First-principles data

Compound  Space group  Theory  Result
Ni12AlSb3  P4/mmm, no. 123  r2SCAN+rVV10  average volume per atom 12.0 Å³ per atom
Ti4CoPt  P4/mmm, no. 123  MS0  net magnetic moment μ 0.13 Bohr magnetons per atom